We ran DFT (r2SCAN) on triclinic V3In2Sn5 [P-1, triclinic] and found that its volume is 22.1 Å³ per atom.
We ran DFT (r2SCAN) on tetragonal BaLaSbO5 [P42/n, tetragonal] (no spin) and found that its volume is 15.8 Å³ per atom.
We ran DFT (r2SCAN) on BiGaO4 [I41md] and found that its volume is 11.8 Å³ per atom.
When RbNdNb2O6 [P-1] (no spin) is calculated with DFT (r2SCAN), the volume is 16.8 Å³ per atom.
We ran DFT (r2SCAN) on half-Heusler FeNiSb and found that its volume is 16.5 Å³ per atom.
We ran r2SCAN+rVV10 on Y2AgCuO4 [P-6m2] and found that its volume is 15.8 Å³ per atom.
We ran r2SCAN+rVV10 on orthorhombic LaNi2Au3Sb4 [Amm2, orthorhombic] and found that its volume is 21.7 Å³ per atom.
When Ir2Au3 [Pmmn] is calculated with DFT (r2SCAN), the volume is 16.3 Å³ per atom.
We ran DFT (r2SCAN) on Y2SbTe2 [Ibam] and found that its volume is 31.4 Å³ per atom.
When monoclinic LuAg3Br6 [C2/m, monoclinic] is calculated with r2SCAN+rVV10, the volume is 27.3 Å³ per atom.
We ran DFT (r2SCAN) on hexagonal MnWN2 [P63/mmc, hexagonal] and found that its volume is 10.1 Å³ per atom.
When orthorhombic CrNiC [Pmc21, orthorhombic] is calculated with DFT (r2SCAN), the volume is 9.5 Å³ per atom.